First-principles data

defect complex V_O + 2 H near the heterointerface of an amorphous SiO2 film on amorphous InGaZnO4 (1.6 Å deep in a-SiO2, measured from interface 1) was studied in HSE06 (remark: one site in one model; a metastable level; includes a wider rearrangement of the stack; this method missed its lab check), where its Et − Ev (+1/0), a-InGaZnO4 equals 0.11 eV.
V_O with 2 N substituting for 2 adjacent O, near the amorphous Al2O3/amorphous InGaZnO4 interface (5.1 Å deep in a-Al2O3, measured from interface 1) was studied in HISS (remark: one site in one model; includes a wider rearrangement of the stack; the same calculation in HSE06 missed its lab check), where its Et − Ev (+3/+2), a-InGaZnO4 equals 2.44 eV.